Within PBE, a sheet of PtSeS (remark: doubtful: it includes the strain energy of another functional's geometry) is found to have an energy of mixing from PtS2 and PtSe2 as such sheets of 3.487 meV/atom.